Simulation summary

Y-Ni-Al compound YNiAl4 (space group Cmcm), r2SCAN-optimized geometry with lattice parameters a < c < b
functional: HSE06 + Boltzmann transport with a constant relaxation time
remark: the same calculation in r2SCAN missed its lab check on Hall coefficients for a constant mean free path; so anisotropic that a polycrystal's value can lie far from the mean
ordinary Hall effect (OHE) coefficient in a weak a-axis magnetic field at 295 K (negative for electrons): 2.10 ×10⁻¹⁰ m³/C
ordinary R_H at 295 K (H ∥ b, low-field limit, negative if electron-like): 0.771 ×10⁻¹⁰ m³/C
low-field ordinary Hall coeff. (295 K, B ∥ c, n-type negative): 1.24 ×10⁻¹⁰ m³/C
ordinary Hall effect (OHE) coefficient averaged over orientations at 295 K (weak field, negative for electrons): 1.37 ×10⁻¹⁰ m³/C

PtAl2 (space group Fm-3m), Cl on Pt's site
functional: GGA-PBEsol
remark: not checked against measurements
E_f − E_f,min for Cl sites, Pt-rich limit bounded by zero native defect formation energy: 0.00 eV
E_f − E_f,min for Cl sites, Al-rich limit bounded by zero native defect formation energy: 0.00 eV
defect formation energy relative to the lowest-energy Cl site, with chemical potentials halfway between their extremes: 0.00 eV